Calculations on a Pb substitutional on Tl in trigonal TlPdLa in P31m (1 of 9 replaced) with r²SCAN yield a lattice constant a of 7.959 Å, a lattice constant c of 4.047 Å, a mean distance from the doped site to its 12 nearest neighbours of 3.294 Å and a change in volume per atom of 0.200 %.
Calculations on monoclinic MgSiPAs in Cc with SevenNet-l3i5 (machine-learned potential) yield a formation energy of -0.37 eV per atom.
Calculations on a neutral Y vacancy defect in cubic InNi4Y in F-43m (24 atoms per supercell) with HISS yield a density of states within about 0.4 eV of the Fermi level of 0.459 states/eV per atom.
Calculations on trigonal Ga3Fe2(0001) in P-3m1 (thickness t = 19.5 Å) with HSE yield a work function of 4.69 eV.
Calculations on monoclinic Ge2SnCl7F in Cm with HSE yield a calculated band gap of 2.73 eV.
With r2SCAN+D3(BJ), we obtain for monoclinic MoTaSe3Te in Cm a mean spacing of the layers of 6.686 Å.
Calculations on a Se substitutional on O in monoclinic IrRb2O2F4 in C2/m (1 of 8 replaced) with GGA-PBEsol yield a density of states within about 0.4 eV of the Fermi level of 0.375 states/eV per atom, a spin polarisation near the Fermi level of 55.43 %, a net spin moment of the cell of 4 μB and a largest spin moment on one atom of 0.361 μB.
Calculations on Mn substituting for In in Ni3In in Pm-3m (1 in 8) with r²SCAN yield a density of states within about 0.4 eV of the Fermi level of 0.740 states/eV per atom, a net spin moment of the cell of 11.99 μB and a largest spin moment on one atom of 3.736 μB.
With HSE, we obtain for a nanosheet of PtTeSe4 a calculated widest gap near the Fermi level of 1.060 eV and a calculated gap between filled and empty levels of 1.060 eV.
With LDA, we obtain for Sr4Bi2Sb in I-42d a density of states within about 0.4 eV of the Fermi level of 0.754 states/eV per atom.
With GGA-PBEsol, we obtain for tetragonal GaAg2SrSi(100) in I4mm (thickness t = 8.9 Å) a density of states within about 0.2 eV of the Fermi level of 0.364 states/eV per atom.
With r2SCAN+D3(BJ), we obtain for a neutral S vacancy defect (site 4 of 4) in monoclinic ordered SnSSe0.75Te0.25 in Pm (24 atoms per supercell) a density of states within about 0.4 eV of the Fermi level of 0.089 states/eV per atom.
With HSE, we obtain for a neutral Co vacancy defect (8-fold site) in hexagonal Co5Si3 in P63/mcm (supercell of 32 atoms, under cobalt-rich conditions) (remark: doubtful: it includes the strain energy of another functional's geometry) a formation energy of -1.05 eV.
Calculations on tetragonal PdMo2V3(110) in P4/mmm (thickness t = 8.7 Å) with GGA-PBEsol yield a density of states within about 0.2 eV of the Fermi level of 1.050 states/eV per atom.
Calculations on rhombohedral PdIr2Y4(10-11) in R-3m (thickness t = 8.2 Å) with rVV10 yield a density of states within about 0.2 eV of the Fermi level of 0.851 states/eV per atom.
Calculations on a Be substitutional on Si in C40 chromium disilicide (1 of 18 replaced) with r²SCAN yield a substitution energy of 0.08 eV.
With vdW-DF-cx, we obtain for rhombohedral Cu3Mg2Ge in R-3m a density of states within about 0.4 eV of the Fermi level of 0.258 states/eV per atom.
Calculations on trigonal CrTaN in P31m with BEEF-vdW yield a density of states within about 0.4 eV of the Fermi level of 0.748 states/eV per atom.
Calculations on orthorhombic ordered Ba0.75Ca0.25Te0.75Se0.25 in Amm2 with r²SCAN yield a calculated band gap of 1.96 eV.
Calculations on UNCl in P4/nmm with GGA-PBEsol yield a lattice constant a of 3.815 Å and a lattice constant c of 6.970 Å. Experimentally, it has a = 3.979, c = 6.811 Å (PbFCl type).
With HSE, we obtain for tetragonal AlPt8(100) in I4/mmm (thickness t = 8.3 Å) a density of states within about 0.2 eV of the Fermi level of 0.717 states/eV per atom.
With GGA-PBEsol, we obtain for the (110) surface of Hf2VC3 in I4/mmm (4.5 Å film) a calculated band gap of 0.00 eV.
Calculations on tetragonal Ni3Pt2Fe3Mn2(110) in P4mm (thickness t = 7.3 Å) with HSE (remark: not the ground state; doubtful: it includes the strain energy of another functional's geometry) yield a surface energy of 1.79 J/m².
Calculations on a thin film exposing the (110) face of Au8Pd (t_film ≈ 12 Å, surface ∥ parent {100}_cubic, outermost Au → Pt) with HSE yield a work function of 5.86 eV.
Calculations on HfMn4In in F-43m with GGA-PBEsol yield a density of states within about 0.4 eV of the Fermi level of 1.267 states/eV per atom, a spin polarisation near the Fermi level of 26.11 % and a largest spin moment on one atom of 0.506 μB.
Calculations on LaMnAl3 in Pm-3m with r²SCAN yield a density of states within about 0.4 eV of the Fermi level of 0.329 states/eV per atom.
With HSE, we obtain for tetragonal AlPtY2(110) in P4/mmm (thickness t = 10.0 Å) (remark: doubtful: it includes the strain energy of another functional's geometry) a surface energy of 1.20 J/m².
Calculations on a neutral Na vacancy defect (next to 2 Cl and 4 H) in tetragonal Na5HCl4 in I4/mmm (pure-element reservoirs, 30-atom supercell) with GGA-PBEsol yield a formation energy of 3.02 eV.
With HSE, we obtain for Fe substituting for Sn in rock-salt SnSe in Fm-3m (1 in 16) a calculated gap between filled and empty levels of 0.063 eV, a net spin moment of the cell of 4 μB and a largest spin moment on one atom of 3.538 μB.
Calculations on a neutral Sn vacancy in In6GaSn2 in C2/m (27-atom cell, from the pure elements) with HSE (remark: doubtful: it includes the strain energy of another functional's geometry) yield a formation energy of 0.30 eV.
With r²SCAN, we obtain for tetragonal Ir4Mn(001) in I4/m (thickness t = 7.6 Å) (remark: not the ground state) a work function of 5.18 eV.
Calculations on a thin film exposing the (001) face of Ir2O2F3 (thickness ≈ 11 Å, indices referred to the ordered cell) with LDA (remark: doubtful: the cells may be in different spin or electronic states, so their differences needn't come from the stated change) yield a density of states within about 0.2 eV of the Fermi level of 0.656 states/eV per atom.